Calculated properties

Compound & Symmetry & Case & Method & Remark & Result \\
\hline
the first transition state in the aqueous cleavage of the Ti-O bond of TiF3-OTi(OH)3 (a cluster model of TiO2) by HF2⁻ & - & 3 further explicit waters, etchant at 1 mol/L, a path on which the metal first binds the new group; at this point: Ti-F forms and H transfer & ωB97M-V/SMD//B3LYP-D4 & - & Ti-F Wiberg bond order (forming bond) 0.06 \\
MgO & - & complex of a B dopant on a Mg site and an O vacancy defect, charge +2, Cs symmetry, local vibrational mode: the 2nd highest of 4 & r²SCAN & - & share of the mode's kinetic energy (on the defect's B) 0.74; share of the mode's kinetic energy (on an O 1.41 Å from the defect's B, the higher in share of 2 such) 0.12; share of the mode's kinetic energy (on an O 1.41 Å from the defect's B, the lower in share of 2 such) 0.11; angle of the motion from a ⟨110⟩ direction (for the defect's B) 2 degrees \\
amorphous Ga-Zn oxide (Ga:Zn = 1:5) & - & O atom (neighbours Ga at 1.87 Å (which has 4 O), Zn at 1.96 Å (4 O), Zn at 2.02 Å (3 O), Zn at 2.26 Å (4 O); 2.62 Å from the defect) at an O vacancy (charge 0; the missing O was bonded to 1 Ga and 2 Zn; nearest metals Ga at 1.5 Å, Zn at 1.5 Å, Zn at 1.8 Å, Ga at 3.1 Å and Zn at 3.2 Å), 1 eV broadening, energy scale calibrated to ZnO's measured peak & LAK with a full core hole on r²SCAN geometries & such values missed their lab check; a learned potential made the glass & onset of the O K-edge absorption (where the cross-section reaches 0.25 Mb) 532.22 eV; centroid of the O K-edge absorption (over 528 to 548 eV) 538.65 eV; peak energy of the O K-edge absorption (1st of 2 peaks) 533.7 eV; peak energy of the O K-edge absorption (2nd of 2 peaks) 542.2 eV \\
a-In-Zn-O (cation ratio In:Zn = 1:3) & - & H atom (neighbours Zn at 1.65 Å (which has 4 O), Zn at 1.77 Å (5 O); nearest O at 2.38 and 2.58 Å) at interstitial H (charge -1; as H on metal; nearest metals Zn at 1.7 Å, Zn at 1.8 Å, Zn at 2.4 Å, Zn at 3.0 Å and Zn at 3.3 Å) & HSE06 on r²SCAN geometries & such values missed their lab check, which had only other elements; a learned potential made the glass; it may ionize in a larger cell; usually not the lowest form at this charge & quadrupole coupling C_Q of ²H 0.063 MHz; field-gradient asymmetry η 0.25 \\
monoclinic HfO2 & P21/c & C on O's site next to S on O's site, charge +2, on the O site with 3 Hf at 2.04 to 2.14 Å, atom: C with 1 O at 1.53 Å, 1 S at 1.84 Å and 2 Hf at 2.16 to 2.30 Å, part of the defect & PBEsol ΔSCF on r²SCAN geometries & such values missed their lab check & core-level C 1s binding-energy shift (relative to interstitial C at charge +4) -6.68 eV \\
TaCl$_5$ adsorbed on the Si-terminated (10$\bar{1}$2) face of TaSi$_2$ after preadsorption of 3.9 N(CH$_3$)$_2$ species per nm² & - & slab cell with a surface area of 1.53 nm² & rev-vdW-DF2 & this method missed its lab check on clean surfaces; it binds differently on the clean surface & change in adsorption energy from the clean surface (positive if weaker) 1.16 eV \\
ordered Hf$_{0.5}$Zr$_{0.5}$O$_2$ & #7 & complex of a N dopant on an O site and an Y dopant on a Zr site, polar orthorhombic phase, Hf and Zr in alternate (001) planes, charge +3, at a 3-fold site of O, C1 symmetry, local vibrational mode: the 2nd highest of 2, mainly a stretch of O-N & r²SCAN & - & share of the mode's kinetic energy (on the defect's N) 0.62; share of the mode's kinetic energy (on an O 1.36 Å from the defect's N) 0.29; share of the mode's kinetic energy (on an O 1.34 Å from the defect's N) 0.07 \\
clean, symmetrically dimerized (2×1) diamond(100) surface & - & Cl atom (bonded to Hf; Cl-Hf 2.31 Å; one of 2 alike) of intact adsorbed HfCl4, surface concentration Γ = 0.99 nm⁻² & PBEsol ΔSCF on r²SCAN+rVV10 geometries & not checked against measurements; a lower magnetic state wasn't used & core-level Cl 2p3/2 binding-energy shift (relative to Cl bonded to Hf in gaseous HfCl4) -1.43 eV \\
transition state for the gas-phase protolysis reaction W(OH)₂Cl₄ + H₂O → W(OH)₃Cl₃ + HCl & - & reaction path with 2S+1 = 1 & ωB97X-D3(BJ) & - & magnitude of the imaginary frequency 631 cm-1; total Hirshfeld charge on the first reactant's atoms -0.02 e \\
the aqueous cleavage of the Sn-O bond of Sn(OH)3-OSn(OH)3 (a cluster model of SnO2) by HF2⁻ & - & 2 further explicit waters, etchant at 1 mol/L, a path on which the metal first binds the new group & ωB97M-V/SMD//B3LYP-D4 & this method missed its lab check; includes the metal's uptake of water; the metal may hold too few waters; forms with a further bridge, which can be much lower, were left out & Gibbs energy of the reactant complex relative to the separated reactants (25 °C) -45.4 kJ/mol; Gibbs energy of the first transition state relative to the separated reactants (Sn-F forms and H transfer, 25 °C) -34.7 kJ/mol; Gibbs energy of the first intermediate relative to the separated reactants (with the bond whole and a new group other than water on the metal, 25 °C) -98.7 kJ/mol; Gibbs energy of the second transition state relative to the separated reactants (Sn-F forms, 25 °C) -84.5 kJ/mol; Gibbs energy of the second intermediate relative to the separated reactants (with the bond whole and a new group other than water on the metal, 25 °C) -148.5 kJ/mol; Gibbs energy of the third transition state relative to the separated reactants (Sn-O breaks, 25 °C) -95.5 kJ/mol \\
the gas-phase dissociative ionization e⁻ + BCl(NMe2)2 → BCl(NMe2)⁺ + NMe2 + 2 e⁻ & - & - & CCSD(T)//ωB97X-D3(BJ) & not checked against measurements & thermochemical threshold energy at 0 K 11.22 eV \\
gaseous Co(EtCp)(OH)⁺ & - & singlet, cation of: (ethylcyclopentadienyl)(hydroxo)cobalt & ωB97X-D3(BJ) & a ground state's spin is unsure & zero-point energy 4.271 eV \\
bare Cu(111) & - & C atom (in C2H6Al; bonded to 3 H and Al; one of 2 alike) of the adsorbed product of the step AlMe3 → AlMe2* + Me*, coverage 1.14 per nm² & RPBE ΔSCF on r²SCAN+rVV10 geometries & its lab check passed, but had no case like this; the product may have lower forms & core-level C 1s binding energy (from the Fermi level, calibrated to one measured line) 283.14 eV \\
wurtzite AlN & P63mc & Mn on Al's site, net spin 3 μB at charge +1 and 4 μB at charge 0 & HISS & such values missed their lab check & relaxation energy (charge +1, from the geometry of charge 0) 0.76 eV; Huang Rhys factor (charge +1, from the geometry of charge 0) 9.6; effective phonon energy (charge +1, along the +1/0 configuration coordinate) 71 meV; relaxation energy (charge 0, from the geometry of charge +1) 0.90 eV; Huang Rhys factor (charge 0, from the geometry of charge +1) 11; effective phonon energy (charge 0, along the +1/0 configuration coordinate) 74 meV \\
Ti diffusion along the coincidence interface of Ru(0001) with Al-terminated α-Al2O3(0001) & - & 3:1 lattice match, 30° rotation, strains of -1.6% and -1.6% in Al$_2$O$_3$ & r²SCAN & this method missed its lab check; an idealized interface; the cell's two interfaces act on each other across the thin layer & migration barrier of the pair of substitutional Ti and a vacancy on Ru sites (along [2-1-10]) 2.06 eV; migration barrier of the pair of substitutional Ti and a vacancy on Ru sites (along [01-10]) 2.06 eV; migration barrier of the Ti interstitial or interstitialcy (along [2-1-10]) 1.49 eV; migration barrier of the Ti interstitial or interstitialcy (along [01-10]) 1.49 eV \\
amorphous indium zinc oxide (In:Zn = 1:1 in atomic ratio) with interstitial oxygen & - & at a site where it rests at charge 0 as a peroxide ion, with O bonded to Zn at 1.99 Å, In at 2.13 Å, Zn at 2.46 Å, and O bonded to Zn at 1.94 Å, In at 2.42 Å & HISS & a learned potential made the glass; not checked against measurements, and a related check on crystals missed; a single hole may be bound too weakly; one site in one model; a lower form of another sort isn't counted & transition level below conduction band (0/-1) 0.98 eV; transition level above valence band (0/-1) 1.78 eV \\
interfacial diffusion of P at the Ru(0001)/TiN(111) coincidence interface with Ti-terminated TiN & - & 16:13 lattice match, 13.9° rotation, strains of 0.3% and 0.3% in TiN & RPBE & the same calculation in r2SCAN missed its lab check; an idealized interface & migration barrier of the pair of substitutional P and a vacancy on Ru sites (along [2-1-10]) 2.08 eV; migration barrier of the pair of substitutional P and a vacancy on Ru sites (along [01-10]) 2.08 eV; migration barrier of the P interstitial or interstitialcy (along [2-1-10]) 1.38 eV; migration barrier of the P interstitial or interstitialcy (along [01-10]) 1.38 eV \\
CoAl & #221 & random distribution of Al on the Co sublattice, 12% of Co sites or 6.1 defects per 100 total sites, initial magnetic moments parallel & GGA-PBEsol & - & typical distance from Co to the nearest Co 2.83 Å; typical distance from Co to the nearest Al 2.41 Å; typical distance from Al to the nearest Al 2.58 Å \\
α-quartz GeO2 & P3121 & vacancy of Ge, net spin 1 μB at charge -1 and 0 μB at charge -2, in a metastable form at charge -1 & HSE06 + one-dimensional multiphonon theory & one charge is never the lowest (negative U); the carrier changes its orbital on the way; one vibration describes it poorly; such values missed their lab check badly, and real capture can be far faster & direct multiphonon capture cross-section at 300 K (electron capture at charge -1) 2.7e-21 cm²; direct multiphonon capture cross-section at 150 K (electron capture at charge -1) 1.2e-22 cm²; direct multiphonon capture cross-section at 450 K (electron capture at charge -1) 1.5e-20 cm²; direct multiphonon capture coefficient at 300 K (electron capture at charge -1) 4.9e-14 cm³/s; activation energy of the capture cross-section near 300 K (electron capture at charge -1) 0.11 eV \\
OH/H-terminated Si(100)-(2×1) (one of each per dimer, all OH on the same side of the dimer row) & - & C atom (in a molecule with no bond to the surface; bonded to 3 H and C; one of 3 alike) of intact adsorbed NEt3, surface concentration Γ = 0.85 nm⁻² & PBEsol ΔSCF on r²SCAN+rVV10 geometries & the surface is metastable, as it has a lower form & core-level C 1s binding energy (from the vacuum level of the adsorbate-free surface, calibrated to one measured line) 289.70 eV \\
COOH on the (111) surface of iridium precovered with 7.8 chlorine atoms per nm² & - & slab cell with a surface area of 1.03 nm² & rev-vdW-DF2 & the layer rearranges into a higher form than its reference, and a lower one may exist; the search may have missed a lower arrangement of the layer & shortest bond from adsorbate O to surface Ir 2.11 Å; shortest bond from adsorbate C to surface Ir 2.02 Å; longest O-C bond length within the adsorbate 1.30 Å; O-H bond length within the adsorbate 1.01 Å \\
SnF$_4$(001) & - & reaction SnI3* + F* → Sn vacancy + SnFI3(g) at a top Sn atom (originally bonded to 6 F), 1.65 nm² slab cell & ωB97M-V//r²SCAN+rVV10 & not checked against measurements; a state may be metastable & desorption energy of the etch product 2.10 eV \\
pristine (001) facet of C54-type TiSi$_2$ & - & surface Ti atom (bonded to H and 7 Si, and to C and Al of the adsorbate; 0.1 Å above the adsorbate-free surface's top heavy atom) beside reacted AlMeCl2 (inserted into a surface bond), surface concentration Γ = 0.64 nm⁻² & RPBE ΔSCF on r²SCAN+rVV10 geometries & its lab check passed, but had no case like this; the thin slab distorts; the surface is metastable, as it has a lower form; other products may be lower & core-level Ti 2p3/2 binding-energy shift (relative to the substrate's own line) 0.51 eV \\
IrAl & #221 & Mo diffusing by the vacancy mechanism, substituting for Al, as a complex with a vacant Al site & PBEsol on r²SCAN geometries & not checked against measurements; activation energies built on it missed their lab check & migration barrier (in all three dimensions) 3.43 eV; top of the highest hop in which the guest moves (above the lowest guest-vacancy pair) 3.43 eV \\